Within DFT-r2SCAN, migration of the F_O–V_O pair in monoclinic zirconium dioxide (path: the lowest for long-range travel within one plane, charge +1) (remark: a rival form or path lies close; not checked against measurements) is found to have a migration volume (positive if pressure raises the barrier) of -0.7 Å³, a slope of the migration barrier with tensile biaxial strain in the (001) plane of 8 meV/% and a slope of the migration barrier with tensile strain under uniaxial stress along [100] of -10 meV/%.
Within DFT-r2SCAN, S migration by the interstitial mechanism in α-quartz GeO2 in P3121 (path: the lowest for long-range travel, charge +2) (remark: a rival form or path lies close; not checked against measurements) is found to have a migration volume (positive if pressure raises the barrier) of -6.1 Å³, a slope of the migration barrier with tensile biaxial strain in the (001) plane of -3 meV/%, a slope of the migration barrier with tensile strain under uniaxial stress along [100] (minimum over orientations) of -29 meV/% and a slope of the migration barrier with tensile strain under uniaxial stress along [100] (maximum over orientations) of 20 meV/%.
Within DFT-HSE06, interstitial P (Pᵢ) diffusion in cubic yttria (path: the lowest for long-range travel, charge -1) (remark: a rival form or path lies close; not checked against measurements) is found to have a migration volume (positive if pressure raises the barrier) of 4.0 Å³, a slope of the migration barrier with tensile biaxial strain in the (001) plane (minimum over orientations) of -129 meV/%, a slope of the migration barrier with tensile biaxial strain in the (001) plane (maximum over orientations) of 10 meV/%, a slope of the migration barrier with tensile strain under uniaxial stress along [110] (minimum over orientations) of -111 meV/% and a slope of the migration barrier with tensile strain under uniaxial stress along [110] (maximum over orientations) of 74 meV/%.
Within DFT-r2SCAN, migration of the Nb_Ti–V_Ti pair in α-titanium in #194 (path: the lowest for long-range travel within one plane) (remark: a rival form or path lies close; the same calculation in PBEsol missed its lab check) is found to have a migration volume (positive if pressure raises the barrier) of -0.8 Å³, a slope of the migration barrier with tensile biaxial strain in the (001) plane of -5 meV/%, a slope of the migration barrier with tensile strain under uniaxial stress along [100] (minimum over orientations) of -69 meV/% and a slope of the migration barrier with tensile strain under uniaxial stress along [100] (maximum over orientations) of 96 meV/%.
Within DFT-r2SCAN, migration of the F_O–V_O pair in rhombohedral LAO in #167 (path: the lowest for long-range travel, charge +3) (remark: rough, as the host's stress is far from linear; the pair may not be bound; a rival form or path lies close; an unconfirmed saddle; not checked against measurements) is found to have a migration volume (positive if pressure raises the barrier) of 4.9 Å³, a slope of the migration barrier with tensile biaxial strain in the (001) plane of -84 meV/%, a slope of the migration barrier with tensile strain under uniaxial stress along [100] (minimum over orientations) of -43 meV/% and a slope of the migration barrier with tensile strain under uniaxial stress along [100] (maximum over orientations) of 11 meV/%.
Within DFT-r2SCAN, interstitial Ni (Niᵢ) diffusion in disilicon dinitride oxide in #36 (path: the lowest for long-range travel along one line, charge +1) (remark: a rival form or path lies close; not checked against measurements) is found to have a migration volume (positive if pressure raises the barrier) of 4.5 Å³.
Within DFT-PBEsol, Pt migration by the interstitial mechanism in α-Al2O3 in R-3c (path: the lowest for long-range travel, charge 0) (remark: depends on the cell's size; a rival form or path lies close; not checked against measurements) is found to have a migration volume (positive if pressure raises the barrier) of 0.5 Å³, a slope of the migration barrier with tensile biaxial strain in the (001) plane of -57 meV/%, a slope of the migration barrier with tensile strain under uniaxial stress along [100] (minimum over orientations) of -62 meV/% and a slope of the migration barrier with tensile strain under uniaxial stress along [100] (maximum over orientations) of 10 meV/%.
Within DFT-r2SCAN, migration of the Fe_Sc–V_Sc pair in cubic scandia in #206 (path: the lowest for long-range travel, charge -3) (remark: a rival form or path lies close; not checked against measurements) is found to have a migration volume (positive if pressure raises the barrier) of -1.6 Å³.
Within DFT-PBEsol, migration of the Zn_Au–V_Au pair in gold (path: the lowest for long-range travel) (remark: a rival form or path lies close; this method missed its lab check) is found to have a migration volume (positive if pressure raises the barrier) of 2.1 Å³, a slope of the migration barrier with tensile biaxial strain in the (111) plane (minimum over orientations) of -29 meV/%, a slope of the migration barrier with tensile biaxial strain in the (111) plane (maximum over orientations) of 13 meV/%, a slope of the migration barrier with tensile strain under uniaxial stress along [100] (minimum over orientations) of -43 meV/% and a slope of the migration barrier with tensile strain under uniaxial stress along [100] (maximum over orientations) of 19 meV/%.
Within DFT-HSE06, interstitial Au (Auᵢ) diffusion in magnesium oxide (path: the lowest for long-range travel, charge -1) (remark: a rival form or path lies close; not checked against measurements) is found to have a migration volume (positive if pressure raises the barrier) of 1.3 Å³, a slope of the migration barrier with tensile biaxial strain in the (001) plane (minimum over orientations) of -306 meV/%, a slope of the migration barrier with tensile biaxial strain in the (001) plane (maximum over orientations) of 152 meV/%, a slope of the migration barrier with tensile strain under uniaxial stress along [110] (minimum over orientations) of -189 meV/% and a slope of the migration barrier with tensile strain under uniaxial stress along [110] (maximum over orientations) of 78 meV/%.
Interstitial Ni (Niᵢ) diffusion in gallium arsenide (path: the lowest for long-range travel, charge 0) was studied in DFT-HSE06 (remark: the same calculation in r2SCAN missed its lab check), where its migration volume (positive if pressure raises the barrier) equals -2.0 Å³, its slope of the migration barrier with tensile biaxial strain in the (001) plane (minimum over orientations) equals 6 meV/%, its slope of the migration barrier with tensile biaxial strain in the (001) plane (maximum over orientations) equals 20 meV/%, its slope of the migration barrier with tensile strain under uniaxial stress along [110] (minimum over orientations) equals 1 meV/% and its slope of the migration barrier with tensile strain under uniaxial stress along [110] (maximum over orientations) equals 18 meV/%.
Within DFT-r2SCAN, interstitial Sb (Sbᵢ) diffusion in zircon-type hafnium silicate (path: the lowest for long-range travel along one line, charge -1) (remark: a rival form or path lies close; not checked against measurements) is found to have a migration volume (positive if pressure raises the barrier) of 0.1 Å³, a slope of the migration barrier with tensile biaxial strain in the (001) plane of -131 meV/% and a slope of the migration barrier with tensile strain under uniaxial stress along [100] of -62 meV/%.
Migration of the Mn_W–V_W pair in tungsten (path: the lowest for long-range travel) was studied in DFT-r2SCAN (remark: the same calculation in PBEsol missed its lab check), where its migration volume (positive if pressure raises the barrier) equals -0.2 Å³, its slope of the migration barrier with tensile biaxial strain in the (110) plane (minimum over orientations) equals -59 meV/%, its slope of the migration barrier with tensile biaxial strain in the (110) plane (maximum over orientations) equals 57 meV/%, its slope of the migration barrier with tensile strain under uniaxial stress along [100] (minimum over orientations) equals -10 meV/% and its slope of the migration barrier with tensile strain under uniaxial stress along [100] (maximum over orientations) equals 8 meV/%.
Within RPBE, migration of the P_N–V_N pair in θ-tantalum nitride in #187 (path: the lowest for long-range travel within one plane) (remark: a rival form or path lies close; a doubtful electronic state; not checked against measurements) is found to have a migration volume (positive if pressure raises the barrier) of 1.8 Å³, a slope of the migration barrier with tensile biaxial strain in the (001) plane of -104 meV/%, a slope of the migration barrier with tensile strain under uniaxial stress along [100] (minimum over orientations) of -72 meV/% and a slope of the migration barrier with tensile strain under uniaxial stress along [100] (maximum over orientations) of 33 meV/%.
Within DFT-HSE06, Ta migration by the interstitial mechanism in zinc-blende InP in F-43m (path: the lowest for long-range travel, charge +4) (remark: the same calculation in r2SCAN missed its lab check) is found to have a migration volume (positive if pressure raises the barrier) of 4.7 Å³, a slope of the migration barrier with tensile biaxial strain in the (001) plane of -19 meV/%, a slope of the migration barrier with tensile strain under uniaxial stress along [110] (minimum over orientations) of -18 meV/% and a slope of the migration barrier with tensile strain under uniaxial stress along [110] (maximum over orientations) of -1 meV/%.